| compound | symmetry | method | remark | highest zone-center phonon frequency [cm⁻¹] |
|---|---|---|---|---|
| C10H8As3O6Ta | No. 5 | rVV10 | without LO-TO splitting | 3110 |
| CoPd2Ni5 | No. 65 | PET-OMat-S (machine-learned potential) | without LO-TO splitting | 279 |